Calculated properties

Within r2SCAN meta-GGA, calcium metaniobate (space group C2/m) is found to have a percentage change in lattice constant a for a volume change of 1% of 0.29, a percent change in lattice parameter b per 1% change in volume of 0.18 and a percent c-axis strain at 1% volumetric strain of 0.51.
Electrons as charge carriers in AgRhSe2 (space group R-3m) was studied in r2SCAN + spin-orbit coupling (remark: The undoped crystal's own electrons and holes change the coefficient by 10 μV/K or more up to 10¹⁹ per cm³ at 600 K and up to 10²⁰ at 900 K, and the second set's often at heavier doping and lower temperature too. Those values hang on the gap, and on giving electrons and holes the same relaxation time. r2SCAN usually makes a gap too narrow. HSE06 gives these bands a gap of 0.70 eV), where its Seebeck coefficient (1e+18 cm⁻³ doping, 300 K) equals -470 uV/K, its Seebeck coefficient (1e+19 cm⁻³ doping, 300 K) equals -278 uV/K, its Seebeck coefficient (1e+20 cm⁻³ doping, 300 K) equals -111 uV/K and its Seebeck coefficient (1e+21 cm⁻³ doping, 300 K) equals -31 uV/K.
Within r2SCAN+U, AgNiPd2O6 (space group C2/m) is found to have a vibrational free energy F_vib at T = 50 K of 67 meV atom⁻¹, a vibrational free energy F_vib at T = 100 K of 65 meV atom⁻¹, a vibrational free energy F_vib at T = 200 K of 56 meV atom⁻¹, a vibrational free energy F_vib at T = 298 K of 40 meV atom⁻¹, a vibrational free energy F_vib at T = 600 K of -47 meV atom⁻¹ and a vibrational free energy F_vib at T = 1000 K of -216 meV atom⁻¹.
Mn3PdO8 (space group R-3m) was studied in r2SCAN+U+rVV10, where its average phonon frequency of the Mn atoms equals 330 1/cm, its average phonon frequency of the Pd atoms equals 270 1/cm and its average phonon frequency of the O atoms equals 498 1/cm.